Calculated properties

When Sn₂ZnO₃ (Cmm2, no. 35) is calculated with PBE+D3(BJ)+U, the directionally averaged hole effective mass (harmonic mean) is 0.395 m0. When Zn₂GaAl₃O₈ (Cm, no. 8) (-4.5% (010) biaxial strain) is calculated with PBE0@PBE, the calculated direct gap Eg,dir is 5.472 eV.